| Compound | Case | Theory | Remark | Result |
|---|---|---|---|---|
| hafnium–SiGe(100) interface | - | DFT-r2SCAN | - | specific interface energy γ_i -1.05 J/m² |
| indium nitride (112̄0) deposited on V₂Se₉(110) | - | r2SCAN+rVV10 with HSE06 band edges | - | E_v(InN) - E_v(V₂Se₉) -0.39 eV; E_c(InN) - E_c(V₂Se₉) -1.24 eV |
| interface between a-Al₂Zr₂O₇ and 1L molybdenum ditelluride | - | r2SCAN with hybrid band edges | a learned potential made the glass; this method failed its lab check | ΔE_c (Al₂Zr₂O₇ minus MoTe₂) 1.435 eV; ΔE_v (barrier for holes from MoTe₂ into Al₂Zr₂O₇) 3.525 eV |
| Pm-3m TmTl(100) on Ibam Ba2ZnBi2(010) | - | r2SCAN+rVV10 | - | minimum atom–atom distance between film and substrate 3.23 Å; interface dipole (ID) 0.62 eV |
| tungsten mononitride (101̄0)/tin(IV) fluoride (001) | - | r2SCAN+rVV10 | - | minimum atom–atom distance between film and substrate 2.37 Å; interface dipole (ID) -1.99 eV |
| F-43m AlAs(110) on F-43m AlP(110) | - | r2SCAN+rVV10 | - | work of separation 2.16 J/m²; d_min across the interface 2.36 Å; interfacial dipole step Δ_dip 0.02 eV |
| selenium occupying Ge or Si lattice sites at the interface of Si₀.₇₅Ge₀.₂₅ on (001)-oriented silicon | 1.69×10¹⁴ cm⁻² | DFT-HSE06 | the alloy is an ordered stand-in | energy with respect to the main interfacial site when replacing Si in the silicon interior 0.05 eV; dopant energy on the Si lattice site in the third Si atomic layer from the interface, relative to the primary interface site 0.05 eV; relative energy (Ge site in the 2nd atomic layer of Si₀.₇₅Ge₀.₂₅ vs. main interface site) 0.00 eV; E(Ge site, bulk Si₀.₇₅Ge₀.₂₅) − E(main interface site) -0.01 eV |
| P42/mnm TaO2(100) on Pm-3m Ti3AlC(111) | - | r2SCAN+rVV10 | - | work of separation 3.04 J/m²; minimum atom–atom distance between film and substrate 1.98 Å; work function of TaO₂ minus that of Ti₃AlC -1.22 eV |
| triiron aluminide (111)/rhombohedral molybdenum disulfide (0001) interface | - | r2SCAN+rVV10 with HSE06 band edges | this method failed a lab check: a barrier's change between two metals on one substrate | Φ_Bn 0.58 eV; Φ_Bp 0.83 eV |
| Ti5Ge3 on 6H-SiC(0001) | - | r2SCAN with HSE06 band edges | this method failed its lab check | Φ_Bn 0.63 eV; Φ_Bp 2.28 eV |
| titanium(0001) deposited on β-silicon nitride-type silicon nitride (101̄0) | - | r2SCAN+rVV10 | this method failed its lab check | work of separation 4.26 J/m²; work of adhesion (capped at twice the metal surface energy) 4.26 J/m²; Young contact angle θ_Y 39 ° |
| lead zirconate/Ba₀.₅Ca₀.₅Hf₀.₇₅Ti₀.₂₅O₃ heterojunction, coherently strained to (001)-oriented Sr₀.₅Pb₀.₅Hf₀.₇₅Ti₀.₂₅O₃ | - | a dielectric-dependent hybrid + spin-orbit coupling | - | E_v(PbZrO₃) - E_v(Ba₀.₅Ca₀.₅Hf₀.₇₅Ti₀.₂₅O₃) 1.190 eV; theoretical band gap E_g of PbZrO₃ 3.415 eV; theoretical band gap E_g of Ba₀.₅Ca₀.₅Hf₀.₇₅Ti₀.₂₅O₃ 4.653 eV |
| Fm-3m ScSe(100) on P-3m1 Nd2O3(0001) | - | r2SCAN+rVV10 | - | minimum atom–atom distance between film and substrate 1.99 Å; interface dipole (ID) 0.37 eV |
| hafnium tritelluride (001)/NaErS₂(101̄4) | - | r2SCAN+rVV10 | this method failed a lab check: work of separation | work of separation 0.39 J/m² |
| F-43m ZnSe(110) on F-43m GaP(110) | - | r2SCAN+rVV10 | this method missed its lab check | E_c(ZnSe) - E_c(GaP) -0.37 eV |
| HfW₂–gallium nitride (101̄0) interface | - | DFT-r2SCAN | - | specific interface energy γ_i 0.80 J/m² |